Calculated properties

| crystal | symmetry | case | theory | remark | result |
|---|---|---|---|---|---|
| α-Al2O3 | R-3c | C on Al's site next to C on Al's site, charge -4, C1 symmetry, local vibrational mode: the 5th highest of 5, mostly of atoms other than the defect's C and C | r2SCAN meta-GGA | - | modal KE fraction (O neighbour, 1.31 Å from defect C) 0.38; mode KE fraction on one nearby Al 0.23; modal KE fraction (O neighbour, 1.44 Å from defect C) 0.19; proportion of the vibrational mode's kinetic energy carried by the other atom of the defect's C pair 0.04 |
| CH3C adlayer on Si-terminated TiSi2 (C54) (111) | - | 1.36 nm² cell | r2SCAN+rVV10//rev-vdW-DF2 | not checked against measurements; the surface itself rearranges; at best metastable in rev-vdW-DF2 | mean reaction energy per adsorbate for forming the adlayer from CH4(g) and H2(g), at 10.3 nm⁻² 2.54 eV |
| gaseous PbI4 | - | name: lead tetraiodide | ωB97X-D3(BJ) | - | Pb–I distance (center to ligand) 2.679 Å; min ∠I-Pb-I 109 deg; widest I–Pb–I angle 110 deg |
| diamond cubic silicon | - | boron interstitial, charge +1, no free-carrier scattering, 1e20 defects/cm³, 300 K, relaxation-time approximation | r2SCAN + T-matrix and Boltzmann transport | this method missed its lab check on dopants that give free carriers | phonon frequency at 50% cumulative lattice thermal conductivity 1.9 THz; phonon mean-free-path threshold below which 50% of heat conduction occurs 1300 nm |
| Ru(EtCp)2 adsorbed on amorphous Si2N2O with 1.7 NH2, 3.4 OH and 3.4 NH per nm² | - | coverage 0.85 per nm², intact | ωB97M-V//r2SCAN+rVV10 | not checked against measurements; one small patch, and a learned potential made the glass; the surface is metastable, as it has a lower form | adsorption energy (negative if bound) -0.98 eV |
| 5-layer stack of BN in Ab Ca Ab Bc Cb stacking | - | sites lettered from the bottom, anions in capitals | r2SCAN+rVV10 | - | lattice constant (fixed at the monolayer value) 2.498 Å |
| CHCHCHCHC* + O* → CCHCHCHC* + OH* step on the (0001) surface of Ru | - | - | optB88-vdW//rev-vdW-DF2 | the same calculation in rev-vdW-DF2 missed its lab check | E_act vs. separately adsorbed reactants 1.44 eV |
| tetragonal zirconia | P42/nmc | fluorine interstitial | r2SCAN meta-GGA | - | Bader charge on F for defect charge state q = +3 -0.78 e; Bader charge on F for defect charge state q = +1 -0.79 e; Bader charge on F for defect charge state q = -1 -0.81 e |
| wurtzite GaN with 25% Y on the cation sublattice | - | stress-free, one quasi-random Ga36Y12N48 cell, single domain | DFT (PBEsol) | the same calculation in r2SCAN+rVV10 missed its lab check | 33 component of the piezoelectric strain tensor d 12.4 pm/V; 31 component of the piezoelectric strain tensor d -5.4 pm/V; 15 component of the piezoelectric strain tensor d -5.1 pm/V; substrate-clamped piezoelectric response d33,f along c 7.21 pm/V |
| SiHCl3(a) → SiHCl2(a) + Cl(a) on the Si-terminated (112) face of the tetragonal polymorph of WSi2 | - | - | RPBE//rev-vdW-DF2 | not checked against measurements | Δ_rE for separately adsorbed species -1.32 eV |
| reaction Al(CH3)3* → Al(CH3)2* + CH3* on Al/Ni-terminated NiAl(110) precovered with 0.6 iPr-amd per nm² | - | 1.64 nm² cell, iPr-amd: N,N'-diisopropylacetamidinate | rev-vdW-DF2 | this method missed its lab check on clean surfaces' barriers; the clean surface's cell may differ in width | transition-state energy relative to that on the clean surface, both referenced to the gas phase -0.04 eV |
| AlN(10-10) with all Al on-top sites singly occupied by NH2 and all N on-top sites by H | - | band of the symmetric N-H stretch of weakly hydrogen-bonded NH2 bonded to Al (6 modes per cell), 0.9 nm² cell | r2SCAN+rVV10 | - | intensity-weighted band centre (harmonic) 3439 cm^-1; harmonic frequency ω of the deuterated analog (D for H) 2493 cm^-1 |